Calculated properties

| crystal | space group | theory | magnetization M [Bohr magnetons per atom] |
|---|---|---|---|
| trigonal CaFeO2(OH) | #164 | r2SCAN+rVV10 | 0.00 |
| orthorhombic CeNiAl4 | #63 | r²SCAN | 0.00 |